Q: What does DFT (r2SCAN) give for BaTh3ON4 (R3m)?
A: The shear modulus is 44 GPa and the Young's modulus is 121 GPa.

Task: estimate the r2SCAN+U result for Na2FeIrO6 (R3).
Answer: shear modulus 33 GPa and Young's modulus 88 GPa

Task: estimate the DFT (r2SCAN) result for YFe3Ir2 (P6/mmm).
Answer: shear modulus 57 GPa and Young's modulus 153 GPa

Q: What does r2SCAN+U give for TiRuOsO6 (P4_2nm)?
A: The shear modulus is 97 GPa and the Young's modulus is 259 GPa.

Q: What does DFT (r2SCAN) give for MnFeAl2 (Pmmm)?
A: The shear modulus is 80 GPa and the Young's modulus is 195 GPa.

Task: estimate the r2SCAN+U result for Ti3O4 (P4_2/mnm).
Answer: shear modulus 85 GPa and Young's modulus 217 GPa

Q: What does r2SCAN+U give for manganese sesquioxide (Mn2O3) (C2/c)?
A: The shear modulus is 73 GPa and the Young's modulus is 193 GPa.

Task: estimate the DFT (r2SCAN) result for BaCd2(AsO4)2 (R-3).
Answer: shear modulus 32 GPa and Young's modulus 81 GPa

Task: estimate the r2SCAN+rVV10 result for Ni4AgZn4Al (P4/m).
Answer: shear modulus 44 GPa and Young's modulus 122 GPa

Q: What does DFT (r2SCAN) give for ScZrVFe3 (P6_3mc)?
A: The shear modulus is 62 GPa and the Young's modulus is 156 GPa.

Q: What does DFT (r2SCAN) give for LiTi(CN2)2 (Pbcn)?
A: The shear modulus is 31 GPa and the Young's modulus is 84 GPa.

Q: What does r2SCAN+rVV10 give for Sr2Bi2O7 (Imma)?
A: The shear modulus is 66 GPa and the Young's modulus is 167 GPa.

Task: estimate the r2SCAN+U+rVV10 result for Mn3Si6O16 (P-1).
Answer: shear modulus 29 GPa and Young's modulus 77 GPa

Task: estimate the DFT (r2SCAN) result for Li3CoFeS4 (P1).
Answer: shear modulus 21 GPa and Young's modulus 56 GPa

Task: estimate the DFT (r2SCAN) result for LiTiCoGe (F-43m).
Answer: shear modulus 99 GPa and Young's modulus 243 GPa

Q: What does DFT (PBEsol) give for NbV3Cr4Al4 (P-3m1)?
A: The shear modulus is 56 GPa and the Young's modulus is 150 GPa.

Q: What does DFT (r2SCAN) give for KNbSe2 (P6_3/mmc)?
A: The shear modulus is 39 GPa and the Young's modulus is 98 GPa.

Q: What does DFT (r2SCAN) give for YFe3Si2 (P6_3/mmc)?
A: The shear modulus is 78 GPa and the Young's modulus is 194 GPa.

Task: estimate the DFT (r2SCAN) result for La2Fe3Ga14 (I4mm).
Answer: shear modulus 43 GPa and Young's modulus 110 GPa

Q: What does DFT (r2SCAN) give for Zr2WB2 (P4/mbm)?
A: The shear modulus is 137.2 GPa and the Young's modulus is 338 GPa.

Task: estimate the DFT (r2SCAN) result for Mn7Pd9 (I4/mmm).
Answer: shear modulus 67 GPa and Young's modulus 174 GPa

Task: estimate the DFT (r2SCAN) result for Ti2Mn2FeSn (P-3m1).
Answer: shear modulus 56 GPa and Young's modulus 139 GPa

Q: What does DFT (r2SCAN) give for Fe3O4F (Cmcm)?
A: The shear modulus is 43 GPa and the Young's modulus is 115 GPa.

Q: What does r2SCAN+rVV10 give for PZT 50/50 (Pb2ZrTiO6) (P4mm)?
A: The shear modulus is 53.1 GPa and the Young's modulus is 139 GPa.
In the lab, PbZr0.5Ti0.5O3 (alloy) shows a shear modulus of 30 GPa (ceramic, sample possibly porous).

Task: estimate the DFT (r2SCAN) result for Fe9Ni2Ir5 (P4/mmm).
Answer: shear modulus 80 GPa and Young's modulus 214 GPa

Task: estimate the DFT (r2SCAN) result for Sc3Ge (Cmcm).
Answer: shear modulus 48 GPa and Young's modulus 117 GPa

Task: estimate the DFT (r2SCAN) result for hafnium dinitride (HfN2) (I4/mcm).
Answer: shear modulus 183 GPa and Young's modulus 454 GPa

Q: What does DFT (r2SCAN) give for Ti3Cr3GaGe2 (Pnma)?
A: The shear modulus is 76 GPa and the Young's modulus is 185 GPa.

Q: What does r2SCAN+rVV10 give for ZnAlSbSe (Pca21)?
A: The shear modulus is 30 GPa and the Young's modulus is 77 GPa.

Q: What does DFT (r2SCAN) give for rock-salt magnesium sulfide (Fm-3m)?
A: The shear modulus is 58 GPa and the Young's modulus is 139 GPa.

Q: What does DFT (r2SCAN) give for Li11TiP5 (Cm)?
A: The shear modulus is 34 GPa and the Young's modulus is 80 GPa.

Task: estimate the r2SCAN+rVV10 result for B34O9S28 (P1).
Answer: shear modulus 33 GPa and Young's modulus 81 GPa